DFT results

Rb2TeO2F4 (I4/m) (-2.4% uniaxial strain along [001], other dimensions held) was studied in DFT (r2SCAN), where its lowest optical phonon at the zone centre (negative if imaginary) equals 47.10 cm⁻¹, its mean electronic relative permittivity equals 2.143, its long-wavelength refractive index (mean over directions) equals 1.464 and its birefringence (extraordinary less ordinary index) equals 0.043.
LaMgNi$_{2}$Ga$_{2}$ (P$\bar{3}$m1, trigonal) (at 6 GPa) was studied in r2SCAN+rVV10, where its volume equals 17 Å³/atom.
C40 VSi2 (P6222) (+2% biaxial strain in the (11-20) plane, other dimensions held) was studied in MACE-MPA-0 (machine-learned potential), where its energy relative to the unstrained cell equals 16.53 meV/atom and its mean in-plane stress, positive in tension equals 9.849 GPa.
Within PET-OMat-S+D3(BJ) (machine-learned potential), NaAg$_{2}$ScCl$_{6}$ (R$\bar{3}$, rhombohedral) (+1% uniaxial strain along [1-100]) is found to have an energy relative to the unstrained cell of 0.203 meV/atom and a uniaxial stress, positive in tension of 0.275 GPa.